AgMnPO4 (011) surface in P-1, terminated by 2 O, with 2 O and Ag2MnP2 beneath by r2SCAN+U -> O surface-atom displacement along the outward normal, referenced to the slab center -0.07 angstrom
TiAuGa2 (111) surface in P4/mmm, TiAuGa2-terminated, with TiAuGa2 beneath by r²SCAN -> Au surface-atom displacement along the outward normal, referenced to the slab center 0.12 angstrom, Ga surface-atom displacement along the outward normal, referenced to the slab center 0.18 angstrom, Ti surface-atom displacement along the outward normal, referenced to the slab center -0.18 angstrom